DFT results

- (La, Cl) co-doped anatase TiO$_{2}$ (2 La_Ti + 2 Cl_O in 8 f.u.), minimum-energy configuration among those examined, no residual stress, sp. gr. P$\bar{1}$, anatase parent-cell axes (a ≤ b): PBEsol on r2SCAN+rVV10 geometries (remark: this method missed its lab check; the anatase cell is probably only metastable; the anatase cell is partly reconstructed) optical relative permittivity parallel to a 5.23, ε^∞_bb 4.98, clamped-ion dielectric constant in the c direction 5.11
- OH-terminated amorphous SiO$_{2}$ (4.1 OH nm⁻²), reaction O-H* + MoF6 → O-MoF5* + HF at a full inhibitor layer of bis(dimethylamino)dimethylsilane (bound by SiMe2(NMe2)2 + H* → SiC4H12N* + C2H7N; 2.1 per nm²), less one molecule per cell,, 1.45 nm² of surface per supercell: r2SCAN+rVV10 (remark: not checked against measurements; one patch of a glass that a learned potential made; the reference layer relaxed to a lower form; the slab has a lower form) transition-state energy referenced to the reactants at infinite separation 0.44 eV, E(adsorbed products) − E(separated reactants) -0.29 eV, energy of the separated products relative to the separated reactants 0.07 eV
- OH-terminated amorphous Al$_{2}$O$_{3}$ (7.2 OH nm⁻²), reaction O-H* + SiMe2(C2H4CF3)(NMe2) → O-SiMe2(C2H4CF3)* + HNMe2 (SiMe2(C2H4CF3)(NMe2) = (dimethylamino)dimethyl(3,3,3-trifluoropropyl)silane), supercell area 1.11 nm², p$_{gas}$ = 10 Pa: transition-state theory on optB88-vdW//r2SCAN+rVV10 (remark: r2SCAN+rVV10 missed its lab check on sticking probabilities; a higher saddle may lie on the way; one patch of a glass that a learned potential made; the saddle covers only part of the step; the slab has a lower form) base-10 logarithm of the per-site net rate in s⁻¹ at 150 °C, assuming no competing reactions 1.7, base-10 logarithm of the per-site net rate in s⁻¹ at 250 °C, assuming no competing reactions 0.6, base-10 logarithm of the per-site net rate in s⁻¹ at 350 °C, assuming no competing reactions -0.4, base-10 logarithm of the per-site net rate in s⁻¹ at 450 °C, assuming no competing reactions -1.1
- polar orthorhombic (Pca21) HfO2 with Ba on 3.12% of the cation sites and compensating vacancies on 1.56% of the O sites, (001) film at -3% biaxial strain, one quasi-random Hf31BaO63 cell, uniform polarization reversal with oxygen crossing the cation planes, through Pbcm: DFT-r2SCAN (remark: not checked against measurements) ferroelectric switching barrier 126.4 meV per formula unit, end-point energy difference of the switching path (final minus initial) at fixed dopant arrangement -0.1 meV per formula unit, switched charge density along c divided by two (P$_{s}$) 63.5 μC cm⁻²
- bare W(110), C atom (in C5O5W; bonded to O and W, and to 3 W of the surface; C-O 1.29 Å, C-W 2.12 Å, C-surface W 2.22 to 2.43 Å) of reacted W(CO)6 (split into C5O5W (on W) and CO (on W)), coverage 0.88 per nm²: r2SCAN ΔSCF on r2SCAN+rVV10 geometries (remark: its lab check passed, but had no case like this; other products may be lower) C 1s core-level binding energy (CLBE, Fermi-level reference, aligned to one measured peak) 284.79 eV
- substitutional F on the O site at the 180° domain wall lying in the (100) plane of tetragonal PbTiO$_{3}$, coherently strained on SrTiO$_{3}$, defect in the +1 charge state at (0, 0.5, 0.5) of the non-polar reference cell, areal defect density on the wall 1/65 Å⁻², flat-wall migration: r2SCAN on r2SCAN+rVV10 geometries (remark: not checked against measurements) barrier to domain-wall motion in the defect-free reference, same wall area 0.331 eV
- a single Cu adatom on two layers of pseudomorphic Ru on Cu(111): RPBE (remark: the same calculation in r2SCAN+rVV10 missed its lab check on metal adatoms; the adatom is partly embedded, or the surface buckles under it; probably depends on the cell's size; the added element's arrangement is assumed) E$_{ad}$, free-atom reference (negative for exothermic adsorption) -3.287 eV
- Si(100)-(2×1), with one F on each dimer atom, etch step (*Ge)(*Si)SiF2 + F2(g) → (*Si)SiF3 + *GeF (F2 breaking the Si-Ge back bond; once the site has reacted with 1 F2; Ge in place of one of the site's Si neighbours), 1.18 nm² cell: RPBE//r2SCAN+rVV10 (remark: not checked against measurements; a ligand bridges two atoms, which the equation doesn't show) reaction energy ΔE$_{r}$ from the isolated reactants to the product -5.80 eV
- reaction Si(OH)$_{3}$-SiH$_{3}$ + HF (Si-Si cleavage, aqueous, Si cluster model), 1 further explicit water, etchant at 1 mol/L, associative path: ωB97M-V/C-PCM//B3LYP-D4 (remark: this method missed its lab check; the change with temperature is unreliable) log10 k (Eyring, per bond, k in s⁻¹, 80 °C, 1 M etchant) -4.6
- vapor-phase elimination of atomic I from SnCl$_{3}$I to give SnCl$_{3}$: r2SCAN-D4//ωB97X-D3(BJ) (remark: not checked against measurements) BDE at 0 K 2.33 eV
- a-InGaZnO$_{4}$ at a low density of 5.24 g/cm³, O atom (bonded to 1 Ga and 1 Zn; to 1 In, 1 Ga and 1 Zn without the defect; 2.34 Å from the defect) at interstitial H (charge -1; as a hydroxyl; nearest metals Ga at 2.5 Å, In at 2.8 Å, Zn at 3.1 Å, Ga at 3.2 Å and Zn at 5.4 Å): DFT-r2SCAN (remark: not checked against measurements; a learned potential made the glass; it may ionize in a larger cell; metals trap two of the electrons, and in HSE06 such forms are almost never as stable as charge +1; includes a lasting rearrangement of the glass; without the cell's charged background, about 0.2 eV higher per unit of positive charge; with the core hole its sign may differ) initial-state O 1s core-level binding energy shift relative to the O average in the defect-free film -0.85 eV, initial-state O 1s core-level binding energy shift relative to the same atom in the defect-free structure -1.62 eV
- 4H-SiC (space group P6$_{3}$mc, #186), As$_{Si}$–C$_{Si}$ complex, 4H structure, charge state +1, defect point group C1: RPBE at r2SCAN's lattice (remark: the defect has a further local mode, which wasn't calculated) average C–C bond length over 4 bonds to the defect C 1.663 Å